First-principles data

compound; case; theory; remark; ΔΔE_TS (covered − clean, each vs. gas phase) [eV]
CO2* decomposition into CO* and O* on iridium (211) precovered with 9.1 CO nm⁻²; supercell area of 1.09 nm²; optB88-vdW//rev-vdW-DF2; "the same calculation in rev-vdW-DF2 missed its lab check on clean surfaces' barriers; it binds differently on the clean surface"; 1.09
the reaction HCOOH* → HCOO* + H* on Rh(111) precovered with 2.5 Me-amd per nm²; 1.57 nm² cell, Me-amd: N,N'-dimethylacetamidinate; optB88-vdW//rev-vdW-DF2; "the same calculation in rev-vdW-DF2 missed its lab check on clean surfaces' barriers; the clean surface's value is doubtful; the clean surface's cell may differ in width"; -0.19
MoO2I2* + Al* → MoO2I* + AlI* on Mo(110) (14.3 Al/nm² precoverage); supercell area of 1.12 nm²; optB88-vdW//rev-vdW-DF2; "the same calculation in rev-vdW-DF2 missed its lab check on clean surfaces' barriers; only an estimate, as no saddle converged"; 2.20
the reaction Ru(CH2CHCH2)2(cod)* → Ru(CH2CHCH2)(CH2CHCH)(cod)* + H* on Ru(0001) precovered with 7.5 CO per nm²; 1.59 nm² cell, cod: 1,5-cyclooctadiene; r2SCAN+rVV10//rev-vdW-DF2; "the same calculation in rev-vdW-DF2 missed its lab check on clean surfaces' barriers; the clean surface's value is doubtful"; 0.22